Compound; Symmetry; Case; Functional; Remark; Result
PtZrS2Se2; -; 2D form, +3% in-plane uniaxial strain perpendicular to the shortest lattice vector; TPSS; doubtful; ionization potential 5.47 eV
InAg; R-3m; +3% equibiaxial strain in (0001); r²SCAN+rVV10; doubtful; mean Fermi speed 11.98 10⁵ m/s
KYZr2O6; Amm2; -; MACE-MPA-0+D3(BJ) (machine-learned potential); without LO-TO splitting; maximum zone-center phonon frequency (no LO-TO splitting) 786 cm⁻¹
Nb7HfC2N6; Pmm2; -3.6% equibiaxial strain in (100); r²SCAN; -; average volume per atom 10.4 A^3/atom